First-principles data

TbPd2PtSi (P4mm) / r2SCAN / E_form: -1.03 eV/atom
Ag2 Br6 Hg7 P8 (C2/m) / r2SCAN / E_form: -0.32 eV/atom
Li2CaSn (Fm-3m) / HSE06 / E_form: -0.56 eV/atom
CaPd2Be2 (I4/mmm) / r2SCAN / E_form: -0.44 eV/atom
B2 O9 Si3 (C2) / r²SCAN+rVV10 / E_form: -2.87 eV/atom
Lu1 Na1 O6 Ti2 (R3) / HSE06 / E_form: -3.15 eV/atom
ScTi2Ir2B2 (Cmmm) / r2SCAN / E_form: -1.03 eV/atom
LaRuSi2 (Cmcm) / r2SCAN / E_form: -0.75 eV/atom
As1 P1 Pd1 (C2) / r²SCAN+rVV10 / E_form: -0.40 eV/atom
Al1 Ge1 Mg1 (P4/nmm) / PBEsol / E_form: -0.09 eV/atom
Pb3SnSe3Br2 (P3m1) / r²SCAN+rVV10 / E_form: -0.71 eV/atom
B1 H4 Li1 (P4₂/mnm) / rev-vdW-DF2 / E_form: -0.34 eV/atom [measured: B1 H4 Li1 (orthorhombic, Pnma): formation enthalpy = -191 kJ/mol]
C1 Sb1 Sc2 (P6₃/mmc) / r2SCAN / E_form: -0.87 eV/atom
As1 Cu4 K1 (Cmcm) / r²SCAN+rVV10 / E_form: -0.13 eV/atom
LiRh3 (P-6m2) / r2SCAN / E_form: -0.01 eV/atom
Cu2NiGaO6 (R3) / r²SCAN+U / E_form: -1.06 eV/atom
Cu1 I1 (Cmcm) / r²SCAN+rVV10 / E_form: -0.11 eV/atom [measured: Cu1 I1 (marshite, F-43m): formation enthalpy = -67.8 kJ/mol, or -0.351 eV/atom (298 K)]
NaCdVO4 (Cmcm) / r2SCAN / E_form: -2.20 eV/atom
Li4AuN (R-3m) / r²SCAN+rVV10 / E_form: -0.39 eV/atom
Au1 Ca1 N1 (P4₂/mmc) / r2SCAN / E_form: -0.47 eV/atom
Li2Cd3SnSb4 (P4/mmm) / r2SCAN / E_form: -0.03 eV/atom
β-SrNH / r²SCAN+rVV10 / E_form: -0.87 eV/atom
Li2PdSe2 (Cmc21) / r²SCAN+rVV10 / E_form: -0.93 eV/atom
F4 H3 N1 O1 (R3) / r²SCAN+D4 / E_form: -1.27 eV/atom